First-principles data

Calculations on ordered In0.5Ga0.5P (No. 156) (+3.6% shear strain between [1-100] and [11-20]) with PET-OMat-S (machine-learned potential) yield a minimum optical phonon frequency ω_min at the Γ point (imaginary modes negative) of 61.09 1/cm. Calculations on fluorite-type cobalt disilicide (No. 225) (-2% biaxial strain in the (001) plane) with GFN1-xTB (tight binding) yield a minimum optical phonon frequency ω_min at the Γ point (imaginary modes negative) of 281.2 1/cm. Calculations on wurtzite LiBr (P63mc) with CHGNet 0.3.0 (machine-learned potential) yield a minimum optical phonon frequency ω_min at the Γ point (imaginary modes negative) of 29.58 1/cm. Calculations on tetradymite-type Sb2SeTe2 (R-3m) (-1.5% uniaxial strain along [11-20]) with DFT (LDA) yield a minimum optical phonon frequency ω_min at the Γ point (imaginary modes negative) of 50.57 1/cm. With SevenNet-0 (machine-learned potential), we obtain for CuSbF4 (No. 166) a minimum optical phonon frequency ω_min at the Γ point (imaginary modes negative) of -131.3 1/cm. With DFT (LDA), we obtain for rock-salt ScN (Fm-3m) (+3% biaxial strain in the (001) plane, other dimensions held) a minimum optical phonon frequency ω_min at the Γ point (imaginary modes negative) of 217.5 1/cm. With PBEsol+D3(BJ), we obtain for Al2GaN3 (No. 119) a minimum optical phonon frequency ω_min at the Γ point (imaginary modes negative) of 208.1 1/cm. With PET-OMat-S (machine-learned potential), we obtain for GeSnSeTe (No. 160) a minimum optical phonon frequency ω_min at the Γ point (imaginary modes negative) of 51.72 1/cm. Calculations on an isolated sheet of tungsten ditelluride (WTe2) (+0.5% biaxial strain in its plane) with PET-OMAD-S (machine-learned potential) yield a minimum optical phonon frequency ω_min at the Γ point (imaginary modes negative) of 119.5 1/cm. With optB88-vdW, we obtain for ordered In0.5Al0.5N (No. 156) a minimum optical phonon frequency ω_min at the Γ point (imaginary modes negative) of 139.0 1/cm. With MACE-MPA-0 (machine-learned potential), we obtain for Ga2O2Se (No. 139) a minimum optical phonon frequency ω_min at the Γ point (imaginary modes negative) of -122.8 1/cm. With DFT-PBEsol, we obtain for ordered In0.5Ga0.5Sb (No. 156) (-1% uniaxial strain along [11-20]) a minimum optical phonon frequency ω_min at the Γ point (imaginary modes negative) of 29.22 1/cm. With DFT-PBEsol, we obtain for ordered HgS0.5Se0.5 (No. 156) (-2.25% biaxial strain in the (0001) plane) a minimum optical phonon frequency ω_min at the Γ point (imaginary modes negative) of 19.63 1/cm. Calculations on Ti2Ta2CN3 (No. 25) with PET-MAD-S 1.6 (machine-learned potential) yield a minimum optical phonon frequency ω_min at the Γ point (imaginary modes negative) of 90.18 1/cm. Calculations on Ge5Si (No. 44) (+1.5% biaxial strain in the (001) plane, other dimensions held) with GFN1-xTB (tight binding) yield a minimum optical phonon frequency ω_min at the Γ point (imaginary modes negative) of 69.26 1/cm. Calculations on Zn3SSe2 (No. 119) with Stillinger-Weber (force field) yield a minimum optical phonon frequency ω_min at the Γ point (imaginary modes negative) of 94.76 1/cm. With DFT-PBEsol, we obtain for Ga2AlIn3P6 (No. 157) (+2% biaxial strain in the (0001) plane, other dimensions held) a minimum optical phonon frequency ω_min at the Γ point (imaginary modes negative) of 65.41 1/cm. Calculations on ordered KCl0.5Br0.5 (No. 166) (+3% uniaxial strain along [11-20]) with SevenNet-l3i5+D3(BJ) (machine-learned potential) yield a minimum optical phonon frequency ω_min at the Γ point (imaginary modes negative) of 82.20 1/cm. With DFT-PBEsol, we obtain for 3C-silicon carbide (+2% uniaxial strain along [001], other dimensions held) a minimum optical phonon frequency ω_min at the Γ point (imaginary modes negative) of 785.3 1/cm. With DFT-PBE, we obtain for a sheet of TlI (+2% biaxial strain in its plane) a minimum optical phonon frequency ω_min at the Γ point (imaginary modes negative) of 19.24 1/cm. Calculations on In3P2Sb (No. 119) with WC yield a minimum optical phonon frequency ω_min at the Γ point (imaginary modes negative) of 41.75 1/cm. With SevenNet-l3i5 (machine-learned potential), we obtain for TiZrBa2S6 (No. 25) a minimum optical phonon frequency ω_min at the Γ point (imaginary modes negative) of -86.49 1/cm. Calculations on CdKCsSe2 (No. 115) with DFT (LDA) yield a minimum optical phonon frequency ω_min at the Γ point (imaginary modes negative) of 58.26 1/cm. Calculations on wurtzite MgO (P63mc) (+1.5% biaxial strain in the (11-20) plane) with vdW-DF yield a minimum optical phonon frequency ω_min at the Γ point (imaginary modes negative) of 180.1 1/cm.